{"compound": "chalcopyrite zinc tin arsenide", "space_group": "I-42d, no. 122", "system": "(1 1 0) surface, 4.1 Å thick film", "method": "SCAN", "conduction band minimum below the vacuum level [eV]": 4.27}